DFT results

We ran ωB97M-V/SMD//B3LYP-D4 on the second transition state in the aqueous cleavage of the Si-H bond of SiH(SiH3)F-H (a cluster model of silicon) by HF2⁻ (3 further explicit waters, etchant at 1 mol/L, associative path; at this point: Si-O forms, Si-H breaks and H transfer) and found that its Wiberg bond order (WBO) of the silicon–hydrogen bond to the leaving group is 0.34, its charge of the central Si in Knizia's intrinsic atomic orbital scheme is 1.19 e and its charge of the departing H atom in the intrinsic atomic orbital basis is -0.29 e.